Computed values

We ran r2SCAN+rVV10 with HSE06 band edges on Fm-3m MgO(100) grown on F-43m AlSb(100), coincidence cell 2 and found that its valence offset (film less substrate) is -3.60 eV and its conduction offset (film less substrate) is 1.54 eV.

When P21/m HfS3(001) on P21/m ZrS3(001) is calculated with r2SCAN+rVV10, the work of separation is 0.338 J/m², the shortest distance across is 3.61 Å and the interface dipole is -0.00491 eV.